ωB97M-V//r²SCAN+rVV10 gives Mo(CO)6 adsorbed on a full inhibitor layer of 2,2,6,6-tetramethyl-3,5-heptanedione (enol) (bound by Hthd + NH2* → C11H19O2* + NH3; 1.7 per nm²) on a-Si$_3$N$_4$ surface bearing 4.3 NH$_2$ groups and 4.3 NH groups per nm² (A = 1.16 nm² per cell) (remark: not checked against measurements; one patch of a glass that a learned potential made; the slab has a lower form) a molecular adsorption energy (negative if bound) of -0.50 eV.